First-principles data

With r2SCAN, we obtain for HfPdPtAl (space group F-43m) a plasma energy ħω_p of 5.10 eV, a root-mean-square Fermi velocity of 5.75 ×10⁵ m/s and a ρλ of 11.3 ×10⁻¹⁶ Ω m².
With r2SCAN, we obtain for Ca₆PtZn₅ (space group #65) a minimum calcium–platinum bond distance d_min of 3.04 Å and a minimum calcium–zinc bond distance d_min of 3.06 Å.
Calculations on Bi₂V₃S₆ (space group #193) with r2SCAN yield a total magnetic moment per atom of 0.0 μB per atom.
With r2SCAN, we obtain for Sc4C2BiS (space group P-6m2) a 3d-projected electron count per Sc site in the occupied bands of 1.7, a Sc 3d-band center vs. EF (occupied states) of -2.91 eV, a 2p-projected electron count per C site in the occupied bands of 3.5, a C 2p-band center vs. EF (occupied states) of -2.25 eV, a 6s-projected electron count per Bi site in the occupied bands of 1.8 and a Bi 6s-band center vs. EF (occupied states) of -11.42 eV.
Calculations on PdAuAl₄ (space group #123) with r2SCAN yield an unscreened plasma energy of the conduction electrons of 7.96 eV, a minimum Drude plasma frequency over polarization directions of 7.88 eV, a lowest plasmon energy of 2.57 eV, a width of the transparency window above the plasmon of 0.00 eV, a plasmonic figure of merit −ε′/ε″ at 633 nm of 4.6 and an αs (opaque sample) of 21 %.
With r²SCAN+U shifted to the HSE06 gap, we obtain for BaFe2O4 (space group P6322) a long-wavelength refractive index of 1.93, a high-frequency dielectric constant of 3.71, a n(589 nm) of 1.98, a long-wavelength birefringence of 0.020, a birefringence Δn at 589 nm of 0.024 and an Abbe no. of 22.
Calculations on WRhPt2 (space group Pmmn) with r2SCAN yield an ε2 at 3 eV excluding the intraband (Drude) term of 30 and an ε2 at 5 eV excluding the intraband (Drude) term of 9.4.
With r2SCAN, we obtain for K₃LiBe₂H₈ (space group #164) an n-type DOS effective mass of 1.0 m_0, a 300 K effective density of conduction-band states NC of 2.5e+19 cm^-3, an energy distance from the lowest conduction band to the next of 0.89 eV, a hole effective mass mh* of 1.9 m_0, a density-of-states mass md* for holes of 3.2 m_0 and a valence-band effective DOS at 300 K of 1.4e+20 cm^-3.
Calculations on CaMg₅Sn₂ (space group #71) with r2SCAN yield a Fermi-level DOS projected onto Ca 3d orbitals (per eV per Ca atom) of 0.33, a Fermi-level DOS projected onto Sn 5s orbitals (per eV per Sn atom) of 0.038 and a Fermi-level DOS projected onto Sn 5p orbitals (per eV per Sn atom) of 0.36.
Calculations on Sc₁₂Co₆Sb (space group #204) with r2SCAN yield a mean Sc Bader volume of 13.8 Å³, a mean Co Bader volume of 24.0 Å³ and a mean Sb Bader volume of 41.3 Å³.
Calculations on CeRu₃B₂ (space group #191) with r2SCAN yield an abs. cross section per particle volume (small sphere in water, 400–700 nm) of 12 μm²/μm³ and an abs. cross section per particle volume (small sphere in water, 700–1350 nm) of 4.4 μm²/μm³.
Calculations on CuTi₃S₆ (space group #148) with r2SCAN yield an ε1 at 633 nm of 7.3 and an imaginary part of the dielectric function at 633 nm of 9.5.
Calculations on FrFeF₆ (space group #166) with r²SCAN+U yield a mean Bader charge on francium atoms of 1.00 e, a mean Bader charge on iron atoms of 2.31 e and a mean Bader charge on fluorine atoms of -0.55 e.
With r²SCAN+U, we obtain for Li₂SrMnCl₆ (space group #146) a valence-band effective DOS at 300 K of 7.3e+20 cm^-3, a splitting between the top valence band and the next same-spin band of 0.00 eV and a magnitude of the VBM offset between spin channels of 0.73 eV.
Calculations on Ta₆Nb₅Au (space group #71) with r2SCAN yield a resistivity–mean free path product along the worst axis of 12.7 ×10⁻¹⁶ Ω m².
With r2SCAN, we obtain for Ba2Au3InAl4 (space group P-4m2) (remark: metallic, and in good metals electrons carry most of the heat) a bulk modulus divided by modulus of rigidity of 2.21, a vl of 3.78 km s⁻¹, a shear sound velocity of 2.01 km s⁻¹, a mean sound velocity vm of 2.24 km s⁻¹, a Debye temp. of 234 K and a minimum lattice thermal conductivity of 0.53 W/m-K.
Calculations on TiIBr (space group #31) with r²SCAN+U+rVV10 yield a total magnetic moment per atom of 0.0 μB per atom.
With r2SCAN, we obtain for Y8CoZn2 (space group C2/m) a minimum yttrium–zinc bond distance d_min of 2.84 Å and a minimum yttrium–cobalt bond distance d_min of 2.91 Å.
Calculations on HfWGa (space group #59) with r2SCAN yield an ε2 at 0.5 eV excluding the intraband (Drude) term of 50, an ε2 at 0.75 eV excluding the intraband (Drude) term of 44, an ε2 at 1 eV excluding the intraband (Drude) term of 31, an ε2 at 1.25 eV excluding the intraband (Drude) term of 26, an ε2 at 1.5 eV excluding the intraband (Drude) term of 22 and an ε2 at 2 eV excluding the intraband (Drude) term of 18.
With r²SCAN+rVV10, we obtain for C₁₁H₁₇ClO₃Pd (space group #2) an electron effective mass m* of 7.00 m_0.
Calculations on BaYMn₂O₅ (space group #129) with r²SCAN+U yield a mean Bader charge on barium atoms of 1.56 e, a mean Bader charge on yttrium atoms of 2.24 e, a mean Bader charge on manganese atoms of 1.58 e and a mean Bader charge on oxygen atoms of -1.39 e.
With r²SCAN+U+rVV10, we obtain for MoCl3 (space group P-31c) a me* in the ab plane of 13 m_0 and an electron mass parallel to the c-axis of 38 m_0.
Calculations on CsRbSe₅ (space group #8) with r²SCAN+rVV10 yield a bulk modulus divided by modulus of rigidity of 1.94, a vl of 2.71 km s⁻¹, a shear sound velocity of 1.50 km s⁻¹, a mean sound velocity vm of 1.67 km s⁻¹, a Debye temp. of 156 K and a minimum lattice thermal conductivity of 0.31 W/m-K.
With r2SCAN, we obtain for Na8GeP4 (space group Fd-3m) a minimum germanium–phosphorus bond distance d_min of 2.41 Å, a minimum sodium–germanium bond distance d_min of 2.90 Å and a minimum sodium–phosphorus bond distance d_min of 2.96 Å.